Simulation summary

- MnFeCoSi (F-43m): GGA-PBE ρ_calc 7.48 g/cm^3, ΔE vs. competing phases 7 meV per atom, cohesion energy 4.97 eV atom⁻¹, D(EF) 0.41 per eV per atom
- tetragonal Al2TeS2 (I4_1md, #109): r2SCAN+rVV10 magnetization M 0.00 μB/atom
- GdPdAs (R3m): r²SCAN formation energy per atom -1.21 eV atom⁻¹
- tetragonal CaCo4As3 (P4/mmm, #123): GGA-PBE formation energy per atom -0.41 eV atom⁻¹
- monoclinic KGdCuO3 (C2/m, #12): r²SCAN average binding energy of the K atoms 2.69 eV atom⁻¹, volume expansion on K insertion, relative to the empty host 35.8 %, mean deinsertion voltage from the starting composition to the K-free host 2.69 V, energy above the convex hull of competing phases for the host emptied of all potassium 109 meV per atom, hull distance of the fully K-depleted structure 109 meV per atom
- Mg8O7(OH)2 (Cm): r2SCAN+rVV10 shear modulus μ 103 GPa, E-modulus 248 GPa
- tetragonal BaCoF4 (I-42m, #121): r²SCAN maximum local magnetic moment 2.48 μB, μ_0M_s 0.00 T, magnetic energy difference ΔE = E_other − EFM (lowest-energy other order) -2 meV per magnetic atom; vs experiment: BaCoF4 (Cmc21): ordered moment = 3.4 μB (for Co, 4.7 K)
- Y4FeGa12 (Im-3m): GGA-PBE formation energy per atom -0.54 eV atom⁻¹
- cubic MnCr2Se4 (Fd-3m, #227): r2SCAN+rVV10 magnetization M 1.57 μB/atom
- triclinic (PH3S)(PH3Se) (P-1, #2): r2SCAN+rVV10 ρ_calc 1.98 g/cm^3, ΔE vs. competing phases 31 meV per atom, cohesion energy 2.74 eV atom⁻¹
- monoclinic CoO(OH) (P2_1/c, #14): r2SCAN+rVV10 ρ_calc 5.65 g/cm^3, ΔE vs. competing phases -23 meV per atom, cohesion energy 4.55 eV atom⁻¹; vs experiment: CoO(OH) (NaHF2 type, R-3m): density = 4.92 g/cm³ (X-ray density, X-ray powder diffraction)
- Cr2SeBr3 (Cc): r2SCAN+rVV10 magnetization M 0.00 μB/atom
- Co2F7 (P21): r²SCAN magnetization M 0.00 μB/atom
- Cs4FeO2I2 (Immm): r2SCAN+rVV10 theoretical band gap Eg 1.40 eV
- tetragonal Rb2CoF4 (I4/mmm, #139): r2SCAN+rVV10 magnetization M 0.00 μB/atom
- trigonal ZnTiN2 (P3m1, #156), compare: structure: PBEsol against the same structure PBEsol energy relative to the lower-energy structure in its trial report 15 meV per atom